{"formula": "magnesium silver indium selenide (Mg2AgInSe4)", "sg": "I-42m", "xc": "PET-OMat-S (machine-learned potential)", "bulk modulus B [GPa]": 44}
{"formula": "Cs2PtCl2Br2", "sg": "Pmm2", "xc": "PBEsol", "bulk modulus B [GPa]": 10}